Simulation summary

Q: What does HSE give for Sr2CeNpP4 in P2/m?
A: The computed minimum direct band gap is 0.93 eV.